Calculated properties

At the HSE06 level, a Si dangling bond (backed by three C) near the interface of nitrided SiO2 on the polar faces of 4H-SiC (0.7 Å into the 4H-SiC from interface 1, the Si face, (0001), of 4H-SiC against nitrided SiO2, total charge -1, reaction: Si-H → bare Si + H in a nearby bond) (remark: one path at one site in one model; this method missed its lab check) shows an energy of the transition state relative to the neutral passivated site alone and an electron at the conduction edge of 4H-SiC of 4.33 eV and an energy of the final state relative to the neutral passivated site alone and an electron at the conduction edge of 4H-SiC of 4.29 eV.